formula	space group	theory	atomic volume [A^3/atom]
In₂CrGeSe₆	C2/c, No. 15	r2SCAN+rVV10	25
ZrNbAu	P4/nmm	DFT (r2SCAN)	19
Sc3ZnO	Cmcm	DFT (r2SCAN)	17
intermetallic Pd₃Au₂In₈	Cmmm, No. 65	DFT (r2SCAN)	21
Ti₂Co₂IrPtAl₂	P-4m2, No. 115	DFT (r2SCAN)	14
ScMg5In2	Amm2	DFT (r2SCAN)	22
intermetallic Ba₃SrCa₁₂	P4/mmm, No. 123	DFT (r2SCAN)	48
barium scandium phosphide Ba₃ScP₃	P2₁/c, No. 14	r2SCAN+rVV10	33
Ti6IrIn	Pm-3	DFT (r2SCAN)	17
Mg4Ir2GaSi	P-6m2	DFT (r2SCAN)	17
RbSr(BH₄)₃	Pna2₁, No. 33	DFT (r2SCAN)	11
YbPdSn	Pnma	DFT (r2SCAN)	22
potassium neptunium telluride KNpTe₂	R-3m, No. 166	r2SCAN+rVV10	37
FrU(PO₄)₂	P-3m1, No. 164	r2SCAN+U	20
Am5CmN6	C2/m	DFT (r2SCAN)	16
intermetallic Zr₃Ni₂Cu₄	P-62m, No. 189	DFT (r2SCAN)	15
K2Mn2Si3O9	Pc	r2SCAN+U	14
rubidium copper germanide Rb₃CuGe₄	Pmmn, No. 59	DFT (r2SCAN)	32
Pd12Cu3Al	P4/mmm	DFT (r2SCAN)	14
Sc4Ru2Zn	R-3m	DFT (r2SCAN)	19
intermetallic La₃RhPt₂In₃	P-62m, No. 189	DFT (r2SCAN)	24
SrAlB₃O₆F₂	P2₁/c, No. 14	DFT (r2SCAN)	11
KCaZnF6	Imma	DFT (r2SCAN)	15
nickel palladium rhodium sulfide NiPdRhS₄	Imma, No. 74	DFT (r2SCAN)	17